Relaxed structures from a DFT study of Cd on In's site at the In core of the 90° Shockley partial in InP (F-43m)

They can include metastable forms and reference structures, such as a clean host or a free molecule. Learned potentials proposed many of the starting structures, and made any amorphous part.

The defect in the dipole's cell (CdIn287P288, charge +2, net moment 1 μB), relaxed in r2SCAN:
576
Lattice="20.4103 -20.5032 0.021 22.9027 20.5032 -0.0398 0 0 16.707" pbc="T T T"
In 23.63 -16.657 0.016
P 16.282 -14.098 0.012
P 23.517 -14.101 0.01
In 18.701 -13.244 0.012
P 11.415 -10.681 0.024
P 18.674 -10.682 0.007
In 21.088 -9.828 0.005
P 21.136 -7.267 0.001
P 28.301 -7.253 0
In 8.964 -6.369 0.017
In 23.545 -6.401 -0.001
In 30.702 -6.421 0.021
P 16.471 -3.854 -0.002
P 30.783 -3.857 0.006
P 37.699 -3.927 -0.001
P 8.884 -3.803 0.015
In 3.976 -2.989 0.008
P 19.309 -0.454 0.005
In 1.131 0.427 0.006
In 8.399 0.414 0.01
P 36.883 2.931 -0.006
P 22.05 2.986 -0.013
In 24.476 3.866 -0.015
P 17.414 6.436 -0.003
P 24.59 6.42 -0.008
P 31.88 6.353 0.039
In 34.305 7.237 -0.006
In 19.82 7.275 -0.01
In 27.015 7.264 -0.001
P 12.651 9.81 -0.015
P 19.834 9.825 0
P 27.053 9.826 -0.006
In 15.046 10.642 0.03
In 22.233 10.688 -0.012
In 29.474 10.681 0.009
P 22.186 13.246 -0.016
P 29.452 13.249 -0.013
In 17.397 14.031 -0.005
In 24.591 14.099 -0.021
In 19.646 17.493 -0.03
P 3.566 -0.447 0.067
In 31.865 3.774 0.112
P 15.009 13.185 0.087
In 33.188 -3.083 0.287
P 33.938 -0.614 0.901
P 36.011 -0.629 1.742
Cd 11.513 0.67 1.878
In 12.657 -6.33 2.048
P 12.704 -3.741 1.965
In 15.209 -3 2.047
P 30.047 -0.496 2.002
In 25.374 0.447 1.987
In 40.865 0.445 2.041
P 11.383 3.157 2.042
In 6.779 3.886 2.028
In 9.059 7.31 2.038
P 22.867 20.056 2.05
P 17.635 -17.511 2.091
In 20.045 -16.651 2.097
P 19.917 -14.098 2.096
P 27.093 -14.071 2.077
In 15.029 -13.278 2.101
In 22.32 -13.242 2.094
P 15.035 -10.697 2.097
P 22.287 -10.686 2.089
P 29.446 -10.658 2.081
In 31.858 -9.883 2.087
In 10.21 -9.789 2.117
In 17.461 -9.837 2.097
In 24.684 -9.821 2.09
P 17.515 -7.266 2.1
P 24.72 -7.266 2.084
P 31.845 -7.349 2.091
P 10.222 -7.2 2.106
In 19.943 -6.416 2.09
In 27.117 -6.415 2.084
P 20.091 -3.852 2.09
P 27.224 -3.859 2.072
P 5.238 -3.82 2.108
In 36.518 -3.141 2.102
In 22.519 -2.976 2.075
In 29.622 -3.036 2.091
In 7.662 -2.941 2.137
P 15.675 -0.446 2.112
P 22.926 -0.433 2.053
In 4.83 0.432 2.11
In 18.159 0.429 2.095
P 4.419 2.973 2.078
P 18.451 2.976 2.075
P 25.694 2.992 2.058
In 35.546 3.712 2.08
In 20.87 3.85 2.073
In 28.155 3.821 2.069
In 13.752 3.963 2.113
P 35.507 6.308 2.07
P 20.985 6.404 2.082
P 28.234 6.387 2.08
P 13.836 6.488 2.079
In 30.671 7.227 2.131
In 16.242 7.277 2.095
In 23.393 7.276 2.08
P 16.246 9.817 2.113
P 23.431 9.835 2.08
P 30.699 9.809 2.097
In 18.639 10.667 2.091
In 25.844 10.693 2.08
P 18.59 13.217 2.092
P 25.816 13.256 2.071
In 20.977 14.086 2.075
In 28.232 14.117 2.076
P 20.849 16.642 2.058
In 23.236 17.508 2.05
In 34.227 -6.532 2.222
P 7.327 -0.381 2.2
P 33.033 2.881 2.25
P 34.168 -3.996 2.41
In 32.352 0.414 2.648
P 12.156 -0.456 4.032
In 28.824 0.428 4.033
In 37.095 0.424 3.992
In 11.585 -2.962 4.142
P 26.436 -0.439 4.121
P 39.579 -0.439 4.057
In 1.169 0.432 4.149
In 21.738 0.436 4.148
P 36.855 2.966 4.149
In 39.295 3.832 4.131
In 24.485 3.853 4.145
In 10.276 4.026 4.142
P 10.246 6.544 4.148
P 24.453 16.649 4.143
In 19.647 17.526 4.133
P 21.245 -17.523 4.182
In 23.639 -16.657 4.183
P 16.279 -14.112 4.182
P 23.511 -14.107 4.182
In 18.698 -13.254 4.181
In 25.901 -13.247 4.175
P 11.418 -10.694 4.197
P 18.677 -10.693 4.179
P 25.855 -10.698 4.176
In 28.246 -9.856 4.173
In 13.832 -9.789 4.177
In 21.09 -9.837 4.177
P 21.139 -7.277 4.172
P 28.247 -7.318 4.174
P 13.857 -7.201 4.161
In 30.66 -6.584 4.185
In 16.303 -6.377 4.178
In 23.544 -6.407 4.169
In 9.018 -6.293 4.202
P 30.641 -4.063 4.163
P 23.683 -3.85 4.161
P 37.711 -3.9 4.203
P 16.409 -3.801 4.174
P 9.04 -3.683 4.208
In 3.953 -2.997 4.186
In 18.884 -2.986 4.167
In 26.088 -2.984 4.157
P 3.593 -0.447 4.163
P 19.279 -0.44 4.195
In 14.565 0.462 4.241
P 29.35 2.946 4.179
P 14.9 2.996 4.154
P 22.056 2.983 4.152
P 7.909 3.129 4.174
In 17.307 3.847 4.175
P 31.875 6.344 4.243
P 17.398 6.398 4.182
P 24.601 6.414 4.16
In 34.308 7.221 4.165
In 12.654 7.318 4.17
In 19.8 7.256 4.173
In 27.024 7.271 4.163
P 12.643 9.849 4.174
P 19.827 9.808 4.175
P 27.07 9.84 4.164
In 15.055 10.629 4.21
In 22.224 10.679 4.169
In 29.493 10.71 4.177
P 22.18 13.236 4.163
P 29.497 13.293 4.162
In 17.4 14.049 4.186
In 24.583 14.091 4.157
In 31.848 3.765 4.332
P 15.03 13.164 4.263
In 8.271 0.623 4.366
In 32.927 -3.12 4.488
P 32.251 -0.632 5.127
P 30.17 -0.628 5.944
In 10.959 0.635 5.942
P 36.131 -0.502 6.137
In 40.838 0.43 6.146
P 17.526 -7.259 6.25
P 20.096 -3.853 6.242
In 29.582 -3.122 6.236
In 22.521 -2.979 6.246
P 22.917 -0.437 6.23
In 25.334 0.46 6.229
P 25.673 3.002 6.243
P 11.411 3.108 6.221
In 20.885 3.844 6.245
In 28.118 3.85 6.238
P 13.827 6.445 6.247
In 9.052 7.32 6.249
In 23.4 7.268 6.249
P 25.804 13.24 6.245
In 20.978 14.096 6.247
In 28.218 14.092 6.247
P 20.845 16.655 6.225
In 23.233 17.52 6.228
P 22.877 20.072 6.189
P 17.611 -17.522 6.262
In 20.027 -16.665 6.267
P 19.906 -14.109 6.271
P 27.083 -14.055 6.283
In 22.31 -13.252 6.271
In 15.073 -13.236 6.271
P 15.053 -10.668 6.261
P 22.278 -10.695 6.268
P 29.444 -10.648 6.271
In 31.853 -9.859 6.29
In 10.213 -9.795 6.286
In 17.477 -9.823 6.263
In 24.674 -9.829 6.261
P 24.706 -7.276 6.261
P 31.846 -7.324 6.298
P 10.227 -7.207 6.287
In 19.951 -6.412 6.255
In 27.105 -6.441 6.263
In 12.667 -6.344 6.28
P 5.208 -3.851 6.271
P 27.187 -3.889 6.257
P 12.735 -3.755 6.294
In 7.625 -2.976 6.279
In 36.513 -3.048 6.275
In 15.231 -2.931 6.296
P 7.071 -0.453 6.336
In 4.666 0.437 6.282
In 18.085 0.435 6.293
P 4.392 2.986 6.263
P 18.474 2.974 6.254
In 35.642 3.836 6.279
In 6.751 3.906 6.291
In 13.824 3.903 6.265
P 20.993 6.402 6.255
P 28.223 6.408 6.259
P 35.557 6.395 6.256
In 16.23 7.264 6.275
In 30.657 7.252 6.307
P 16.242 9.807 6.297
P 23.431 9.827 6.254
P 30.695 9.825 6.272
In 18.638 10.656 6.264
In 25.844 10.678 6.253
P 18.598 13.205 6.265
In 34.239 -6.52 6.367
P 15.616 -0.383 6.387
P 33.219 2.937 6.431
P 34.194 -3.979 6.484
In 33.849 0.462 6.82
P 10.51 -0.485 8.171
P 26.627 -0.427 8.243
In 29.12 0.437 8.184
In 37.373 0.4 8.169
P 13.897 -7.253 8.34
P 21.136 -7.267 8.349
In 16.333 -6.411 8.345
In 23.544 -6.4 8.348
P 16.48 -3.852 8.332
P 23.689 -3.837 8.338
In 11.276 -2.964 8.288
In 18.926 -2.994 8.339
In 26.095 -2.954 8.336
P 19.351 -0.458 8.311
P 39.765 -0.453 8.281
In 1.138 0.425 8.348
In 21.758 0.442 8.311
P 36.884 2.931 8.347
P 22.065 2.988 8.334
P 29.383 2.976 8.306
P 15.006 3.107 8.345
In 39.3 3.845 8.326
In 10.274 3.943 8.337
In 17.381 3.914 8.347
In 24.485 3.866 8.334
P 24.594 6.42 8.343
P 10.247 6.477 8.322
In 34.305 7.235 8.349
In 12.651 7.279 8.338
In 19.835 7.291 8.346
P 12.647 9.813 8.342
P 27.05 9.822 8.347
In 22.24 10.697 8.343
P 29.438 13.234 8.344
P 22.187 13.253 8.338
In 17.397 14.032 8.348
In 24.592 14.103 8.334
P 24.463 16.661 8.318
In 19.648 17.494 8.322
P 21.225 -17.527 8.359
In 23.613 -16.655 8.37
P 16.283 -14.1 8.364
P 23.51 -14.099 8.361
In 18.702 -13.246 8.362
In 25.886 -13.193 8.357
P 11.416 -10.685 8.38
P 18.676 -10.684 8.355
P 25.871 -10.646 8.353
In 13.843 -9.825 8.359
In 21.089 -9.829 8.355
In 28.267 -9.794 8.354
P 28.299 -7.245 8.356
In 8.949 -6.4 8.379
In 30.702 -6.419 8.375
P 30.783 -3.855 8.361
P 37.701 -3.925 8.352
P 8.854 -3.839 8.386
In 3.97 -2.989 8.369
P 3.58 -0.442 8.406
P 7.928 3.001 8.354
P 31.879 6.352 8.392
P 17.441 6.452 8.356
In 27.016 7.261 8.351
P 19.843 9.838 8.355
In 15.044 10.642 8.385
In 29.47 10.669 8.363
P 15.009 13.187 8.441
In 8.145 0.44 8.463
In 14.524 0.598 8.527
In 31.863 3.774 8.464
In 33.188 -3.082 8.641
P 33.939 -0.613 9.256
In 12.056 0.613 9.851
P 36.013 -0.628 10.095
P 12.76 -3.742 10.299
In 25.388 0.449 10.333
P 17.634 -17.512 10.445
P 19.915 -14.099 10.449
P 27.076 -14.05 10.431
P 22.284 -10.685 10.443
P 29.442 -10.653 10.435
In 31.854 -9.878 10.442
In 17.464 -9.841 10.447
In 24.68 -9.816 10.445
P 17.52 -7.272 10.444
P 24.716 -7.261 10.438
P 31.844 -7.345 10.445
In 19.945 -6.416 10.439
In 27.113 -6.407 10.438
In 12.674 -6.328 10.393
P 20.098 -3.853 10.435
P 27.22 -3.85 10.425
In 22.524 -2.972 10.425
In 29.619 -3.033 10.444
In 15.28 -2.945 10.399
P 15.913 -0.454 10.415
P 30.041 -0.493 10.355
P 22.946 -0.431 10.387
In 18.282 0.431 10.425
In 40.874 0.445 10.394
P 4.384 2.975 10.434
P 18.509 2.984 10.428
P 25.701 2.995 10.411
P 11.427 3.052 10.394
In 35.547 3.71 10.434
In 28.159 3.823 10.423
In 6.733 3.912 10.412
In 20.905 3.86 10.428
In 13.784 3.966 10.394
P 35.508 6.307 10.425
P 21.004 6.414 10.434
P 28.238 6.39 10.434
P 13.841 6.492 10.437
In 9.048 7.316 10.396
In 16.248 7.281 10.442
In 23.406 7.283 10.434
P 23.436 9.84 10.434
In 18.64 10.672 10.444
In 25.847 10.694 10.435
P 18.591 13.221 10.446
P 25.813 13.255 10.427
In 20.978 14.09 10.43
In 28.227 14.114 10.435
P 20.848 16.645 10.412
In 23.235 17.511 10.407
P 22.881 20.061 10.403
In 20.043 -16.652 10.453
In 15.031 -13.283 10.455
In 22.318 -13.242 10.451
P 15.038 -10.703 10.452
In 10.214 -9.785 10.473
P 10.234 -7.196 10.462
P 5.225 -3.828 10.467
In 36.519 -3.14 10.456
In 7.644 -2.936 10.507
In 4.77 0.432 10.506
In 30.674 7.229 10.486
P 16.247 9.82 10.467
P 30.704 9.811 10.451
In 34.227 -6.53 10.576
P 7.216 -0.397 10.648
P 33.031 2.881 10.603
P 34.168 -3.994 10.764
In 32.348 0.415 11
P 12.354 -0.438 12.205
In 37.098 0.425 12.344
In 11.642 -2.906 12.448
P 39.583 -0.437 12.409
In 28.821 0.43 12.391
P 21.235 -17.523 12.543
P 16.28 -14.112 12.538
P 23.507 -14.107 12.54
In 18.699 -13.254 12.537
In 25.894 -13.241 12.538
P 18.677 -10.692 12.534
P 25.851 -10.692 12.532
In 13.834 -9.791 12.529
In 21.089 -9.835 12.533
In 28.241 -9.848 12.525
P 21.137 -7.274 12.527
P 28.244 -7.311 12.526
P 13.864 -7.204 12.511
In 30.658 -6.582 12.54
In 16.314 -6.395 12.526
In 23.542 -6.403 12.526
In 9.032 -6.258 12.549
P 30.639 -4.061 12.517
P 16.438 -3.826 12.521
P 23.68 -3.845 12.517
In 3.947 -2.995 12.546
In 18.906 -2.989 12.52
In 26.086 -2.978 12.513
P 19.391 -0.456 12.532
P 26.43 -0.432 12.482
In 1.158 0.432 12.524
In 14.732 0.425 12.466
In 21.817 0.439 12.508
P 29.35 2.948 12.536
P 14.932 2.984 12.458
P 22.079 2.99 12.515
P 36.856 2.966 12.503
P 7.871 3.099 12.504
In 17.321 3.85 12.498
In 39.297 3.832 12.487
In 24.501 3.861 12.505
In 10.239 3.979 12.467
P 17.41 6.401 12.527
P 24.611 6.421 12.516
P 10.248 6.511 12.476
In 34.308 7.222 12.519
In 12.645 7.317 12.515
In 19.808 7.26 12.519
In 27.033 7.278 12.518
P 12.64 9.848 12.526
P 19.83 9.812 12.527
P 27.078 9.847 12.518
In 22.227 10.681 12.522
In 29.501 10.722 12.53
P 22.18 13.237 12.517
P 29.512 13.305 12.515
In 17.399 14.049 12.541
In 24.582 14.092 12.513
P 24.448 16.648 12.5
In 19.647 17.526 12.489
In 23.629 -16.659 12.552
P 11.42 -10.694 12.552
P 37.711 -3.9 12.557
P 9.074 -3.647 12.555
P 3.572 -0.448 12.568
P 31.876 6.345 12.598
In 15.052 10.628 12.562
P 15.03 13.164 12.617
In 8.375 0.586 12.743
In 31.848 3.766 12.687
In 32.926 -3.119 12.842
P 32.249 -0.631 13.48
In 10.89 0.634 13.96
P 30.169 -0.628 14.3
P 36.13 -0.501 14.489
In 40.83 0.431 14.505
P 11.405 3.082 14.529
In 13.773 3.905 14.5
P 17.609 -17.521 14.62
In 20.026 -16.664 14.629
P 19.905 -14.107 14.629
P 27.086 -14.061 14.636
In 22.311 -13.252 14.63
In 15.073 -13.233 14.626
P 15.052 -10.665 14.617
P 22.277 -10.694 14.624
P 29.445 -10.651 14.613
In 31.852 -9.86 14.642
In 10.214 -9.786 14.638
In 17.478 -9.825 14.62
In 24.674 -9.829 14.619
P 17.526 -7.261 14.611
P 24.705 -7.275 14.617
P 10.23 -7.195 14.634
In 19.951 -6.413 14.615
In 27.104 -6.44 14.619
In 12.668 -6.332 14.619
P 20.099 -3.852 14.607
P 27.186 -3.888 14.612
P 5.218 -3.849 14.62
P 12.736 -3.744 14.626
In 29.581 -3.122 14.591
In 15.239 -3.009 14.635
In 22.525 -2.977 14.608
In 36.512 -3.048 14.629
In 7.629 -2.939 14.621
P 15.754 -0.464 14.616
P 22.926 -0.435 14.621
In 18.219 0.432 14.598
In 25.342 0.462 14.602
P 4.4 2.981 14.621
P 18.468 2.981 14.601
P 25.677 3.005 14.607
In 20.887 3.849 14.599
In 35.642 3.836 14.633
In 6.765 3.895 14.621
In 28.122 3.854 14.597
P 13.832 6.443 14.587
P 20.993 6.404 14.608
P 28.226 6.412 14.616
P 35.558 6.396 14.609
In 9.054 7.314 14.572
In 16.23 7.265 14.609
In 23.402 7.27 14.603
P 16.242 9.807 14.648
P 23.433 9.828 14.608
P 30.698 9.831 14.626
In 18.638 10.655 14.615
In 25.846 10.681 14.606
P 18.597 13.203 14.619
P 25.809 13.241 14.598
In 20.977 14.095 14.602
In 28.224 14.098 14.596
P 20.842 16.653 14.581
In 23.231 17.519 14.585
P 22.864 20.069 14.557
P 31.845 -7.324 14.651
In 34.238 -6.52 14.72
P 7.081 -0.437 14.719
In 4.694 0.431 14.678
In 30.66 7.257 14.662
P 34.193 -3.979 14.837
P 33.219 2.937 14.785
In 33.848 0.463 15.173
P 10.905 -0.362 16.389
In 29.123 0.436 16.543
In 37.368 0.4 16.524
In 11.297 -2.886 16.622
P 39.757 -0.455 16.638
P 26.63 -0.43 16.612
In 10.28 3.967 16.627
P 21.236 -17.523 16.717
In 25.898 -13.203 16.711
P 25.875 -10.654 16.708
In 13.839 -9.815 16.712
In 28.272 -9.804 16.702
P 13.885 -7.239 16.694
In 16.328 -6.42 16.707
P 23.69 -3.839 16.698
In 18.922 -3 16.7
In 26.097 -2.957 16.694
In 21.737 0.44 16.693
In 15.004 0.681 16.692
P 7.963 2.972 16.677
P 29.385 2.976 16.663
P 14.895 3.158 16.676
In 39.297 3.847 16.682
In 17.349 3.9 16.689
P 10.248 6.496 16.653
In 12.653 7.275 16.678
P 24.467 16.657 16.67
